DFT results

r2SCAN gives AcO2H [P2_1] a distance to the next valence band of 0.05 eV.
r2SCAN+rVV10 gives CsHgScSe3 [Cmcm] a distance to the next valence band of 0.08 eV.
r2SCAN predicts that Np3Tl2KO12 [R-3m] has a distance to the next valence band of 0.61 eV.
r2SCAN predicts that AgRb3Si4 [Pmmn] has a distance to the next valence band of 0.00 eV.